r2SCAN+rVV10 predicts that monoclinic AuCsSe4 (No. 12) has a min ω_opt(Γ) of 35 1/cm and a highest optical phonon frequency for q → 0 including the nonanalytic term of 279 1/cm.

r2SCAN+D4 gives monoclinic PoTe2O6 (No. 14) a min ω_opt(Γ) of -96 1/cm and a highest optical phonon frequency for q → 0 including the nonanalytic term of 746 1/cm.

r2SCAN+rVV10 gives trigonal Nb3Na2RbO9 (No. 158) a min ω_opt(Γ) of 67 1/cm and a highest optical phonon frequency for q → 0 including the nonanalytic term of 915 1/cm.

r2SCAN+rVV10 predicts that monoclinic AuTlCl4 (No. 12) has a min ω_opt(Γ) of 37 1/cm and a highest optical phonon frequency for q → 0 including the nonanalytic term of 361 1/cm.

r2SCAN+rVV10 predicts that triclinic Zr2Te4O11Cl2 (No. 2) has a min ω_opt(Γ) of 44 1/cm, a highest optical phonon frequency for q → 0 including the nonanalytic term of 947 1/cm and a minimum eigenvalue of the static dielectric tensor of 11.66.

r2SCAN+rVV10 gives LiBiS2 (I41/amd) a min ω_opt(Γ) of 38 1/cm, a highest optical phonon frequency for q → 0 including the nonanalytic term of 313 1/cm and a mean infrared-active phonon frequency of 39 1/cm.

r2SCAN+rVV10 predicts that monoclinic Te7O12F4 (No. 15) has a min ω_opt(Γ) of 9 1/cm, a highest optical phonon frequency for q → 0 including the nonanalytic term of 827 1/cm and a minimum eigenvalue of the static dielectric tensor of 13.72.

r2SCAN+rVV10 predicts that monoclinic SnPb2IF5 (No. 8) has a min ω_opt(Γ) of 38 1/cm, a highest optical phonon frequency for q → 0 including the nonanalytic term of 396 1/cm and a minimum eigenvalue of the static dielectric tensor of 15.95.

r2SCAN+rVV10 gives monoclinic TlSbS2 (No. 15) a min ω_opt(Γ) of 21 1/cm, a highest optical phonon frequency for q → 0 including the nonanalytic term of 340 1/cm and a mean infrared-active phonon frequency of 39 1/cm.

r2SCAN+rVV10 predicts that rhombohedral Y2CI2 (No. 166) has a min ω_opt(Γ) of 60 1/cm, a highest optical phonon frequency for q → 0 including the nonanalytic term of 509 1/cm and a mean infrared-active phonon frequency of 121 1/cm.

DFT (PBEsol) gives tetragonal Mg6Y5Ba2 (No. 139) a min ω_opt(Γ) of 26 1/cm, a maximum zone-center phonon frequency without the nonanalytic correction of 224 1/cm and a frequency ω for in-phase motion of barium and its periodic copies of 53 1/cm.

r2SCAN+rVV10 predicts that Rb3GeS3 (C2/m) has a min ω_opt(Γ) of 43 1/cm and a highest optical phonon frequency for q → 0 including the nonanalytic term of 403 1/cm.